Task: estimate the DFT-PBEsol result for Ti2NBr [P-6m2, No. 187] (ε_biax = +2% in the (0001) plane) (remark: without LO-TO splitting).
Answer: highest-frequency Γ mode without LO–TO splitting 417 cm⁻¹

Q: What does PET-OMat-S (machine-learned potential) give for SrFeOS [Pmmm, No. 47] (remark: doubtful: it relaxed to a cell whose proportions differ from the given one's by over 8%; without LO-TO splitting)?
A: The highest-frequency Γ mode without LO–TO splitting is 389 cm⁻¹.

Task: estimate the MACE-MPA-0+D3(BJ) (machine-learned potential) result for CaAl2ZrO6 [R32] (remark: without LO-TO splitting).
Answer: highest-frequency Γ mode without LO–TO splitting 792 cm⁻¹

Task: estimate the DFT-PBEsol result for CaSrSn2O6 [P4/mmm] (remark: without LO-TO splitting).
Answer: highest-frequency Γ mode without LO–TO splitting 787 cm⁻¹